First-principles data

At the r2SCAN level, 90° Shockley partials in germanium [Fd3̄m] (Burgers vector 1/6⟨112⟩, line along ⟨110⟩, glide plane (111), core structure: glide set, with the double-period reconstruction, dipole array with cores 20 Å apart) (remark: not checked against measurements) shows a shortest Ge-Ge bond (at the core) of 2.40 Å and a longest Ge-Ge bond (at the core) of 2.58 Å.